{"formula": "K₂Sr₂TeO₆", "sg": "C2/m", "xc": "DFT-r2SCAN", "average partial charge on potassium by Bader partitioning [e]": 0.85, "average partial charge on strontium by Bader partitioning [e]": 1.59, "average partial charge on tellurium by Bader partitioning [e]": 3.32, "average partial charge on oxygen by Bader partitioning [e]": -1.37}
{"formula": "LaCuAl₅", "sg": "P4/mmm", "xc": "DFT-r2SCAN", "average partial charge on lanthanum by Bader partitioning [e]": 0.88, "average partial charge on copper by Bader partitioning [e]": -2.19, "average partial charge on aluminum by Bader partitioning [e]": 0.26}
{"formula": "Zr₅O₂N₅", "sg": "Cm", "xc": "DFT-r2SCAN", "average partial charge on zirconium by Bader partitioning [e]": 2.33, "average partial charge on oxygen by Bader partitioning [e]": -1.40, "average partial charge on nitrogen by Bader partitioning [e]": -1.77}
{"formula": "Fe₂Rh₅ZnB₂", "sg": "P4/mbm", "xc": "DFT-r2SCAN", "average partial charge on iron by Bader partitioning [e]": 0.84, "average partial charge on rhodium by Bader partitioning [e]": -0.44, "average partial charge on zinc by Bader partitioning [e]": 0.34, "average partial charge on boron by Bader partitioning [e]": 0.10}
{"formula": "YV₆Sn₄Ge₂", "sg": "P6/mmm", "xc": "DFT-r2SCAN", "average partial charge on yttrium by Bader partitioning [e]": 1.62, "average partial charge on vanadium by Bader partitioning [e]": 0.57, "average partial charge on tin by Bader partitioning [e]": -0.62, "average partial charge on germanium by Bader partitioning [e]": -1.29}
{"formula": "NbPt₅Al₄", "sg": "Pmmm", "xc": "DFT-r2SCAN", "average partial charge on niobium by Bader partitioning [e]": 1.23, "average partial charge on platinum by Bader partitioning [e]": -1.97, "average partial charge on aluminum by Bader partitioning [e]": 2.15}
{"formula": "C₁₂H₂₈Cs₂MgN₁₂O₂₂", "sg": "P1̄", "xc": "r²SCAN+rVV10", "average partial charge on cesium by Bader partitioning [e]": 0.92, "average partial charge on magnesium by Bader partitioning [e]": 1.78, "average partial charge on carbon by Bader partitioning [e]": 1.97, "average partial charge on oxygen by Bader partitioning [e]": -1.28, "average partial charge on nitrogen by Bader partitioning [e]": -1.34, "average partial charge on hydrogen by Bader partitioning [e]": 0.60}
{"formula": "Ba₂ZnGa₄Al₃", "sg": "P4̄m2", "xc": "DFT-r2SCAN", "average partial charge on barium by Bader partitioning [e]": 1.17, "average partial charge on zinc by Bader partitioning [e]": -0.15, "average partial charge on gallium by Bader partitioning [e]": -1.12, "average partial charge on aluminum by Bader partitioning [e]": 0.76}
{"formula": "LiBaP", "sg": "P63/mmc", "xc": "r²SCAN+rVV10", "average partial charge on lithium by Bader partitioning [e]": 0.85, "average partial charge on barium by Bader partitioning [e]": 1.28, "average partial charge on phosphorus by Bader partitioning [e]": -2.13}
{"formula": "CaRhPdGa2", "sg": "I-4m2", "xc": "DFT-r2SCAN", "average partial charge on calcium by Bader partitioning [e]": 1.44, "average partial charge on rhodium by Bader partitioning [e]": -0.78, "average partial charge on palladium by Bader partitioning [e]": -0.73, "average partial charge on gallium by Bader partitioning [e]": 0.03}
{"formula": "Y₃MgAgAu₂In₂", "sg": "Amm2", "xc": "DFT-r2SCAN", "average partial charge on yttrium by Bader partitioning [e]": 1.70, "average partial charge on magnesium by Bader partitioning [e]": 1.42, "average partial charge on silver by Bader partitioning [e]": -1.56, "average partial charge on gold by Bader partitioning [e]": -2.13, "average partial charge on indium by Bader partitioning [e]": -0.35}
{"formula": "Ti₃Nb₃Sn₂", "sg": "Pmm2", "xc": "DFT-r2SCAN", "average partial charge on titanium by Bader partitioning [e]": 0.86, "average partial charge on niobium by Bader partitioning [e]": 0.04, "average partial charge on tin by Bader partitioning [e]": -1.36}
{"formula": "Ta4GaC2", "sg": "Cmcm", "xc": "DFT-r2SCAN", "average partial charge on tantalum by Bader partitioning [e]": 1.31, "average partial charge on gallium by Bader partitioning [e]": -1.16, "average partial charge on carbon by Bader partitioning [e]": -2.03}
{"formula": "LaNi₈P₂", "sg": "C2/m", "xc": "DFT-r2SCAN", "average partial charge on lanthanum by Bader partitioning [e]": 1.50, "average partial charge on nickel by Bader partitioning [e]": -0.05, "average partial charge on phosphorus by Bader partitioning [e]": -0.54}
{"formula": "NiGaGe", "sg": "F4̄3m", "xc": "DFT-r2SCAN", "average partial charge on nickel by Bader partitioning [e]": -0.50, "average partial charge on gallium by Bader partitioning [e]": 0.49, "average partial charge on germanium by Bader partitioning [e]": 0.01}
{"formula": "La₃Zn₃In₂", "sg": "Cmcm", "xc": "DFT-r2SCAN", "average partial charge on lanthanum by Bader partitioning [e]": 1.29, "average partial charge on zinc by Bader partitioning [e]": -0.73, "average partial charge on indium by Bader partitioning [e]": -0.84}